Q: What does DFT-r2SCAN give for Sr₂CoVO₆ (space group Fm3̄m)?
A: The ΔE_f is -2.6 eV atom⁻¹.